Simulation summary

- polar orthorhombic (Pca21) HfO2 with Sc on 12.5% of the cation sites and compensating vacancies on 3.12% of the O sites, (001) film at +2% biaxial strain, one quasi-random Hf28Sc4O62 cell: DFT-LDA (remark: not checked against measurements) direction-averaged clamped-strain static permittivity 23.4, static dielectric constant normal to the film at fixed strain 24.6, average high-frequency dielectric constant ε∞ 5.08, εa at fixed strain (static, long axis) 21.2, static dielectric constant along b at fixed strain 24.5, static dielectric constant along the polar c axis at fixed strain 24.6
- Mo(C6H6)2 adsorbed on hydroxylated α-Al2O3(0001) with 15.3 × 10¹⁴ bridging OH per cm², molecular adsorption, coverage 0.73 nm⁻²: rev-vdW-DF2//r2SCAN+rVV10 (remark: not checked against measurements) adsorption energy, defined as E(adsorbate/surface) − E(surface) − E(free adsorbate) -0.71 eV
- wurtzite AlN with Ga on 8.33% of the cation sites and La on 8.33% of the cation sites, stress-free, one quasi-random Al40Ga4La4N48 cell, single domain: r2SCAN+rVV10 e33 (clamped-ion) -0.56 C/m2, ionic contribution to the piezoelectric coefficient e33 2.06 C/m2, C33 (clamped-ion) 429 GPa
- wurtzite-structure AlN with 16.7% of its cation sites occupied by B, (0001) film, +1% biaxial strain, one Al40B8N48 SQS, single-domain: DFT-LDA (remark: not checked against measurements) e33 1.74 C/m2, e31 -0.53 C/m2, e15 -0.14 C/m2, substrate-clamped piezoelectric coefficient (e31,f) -1.10 C/m2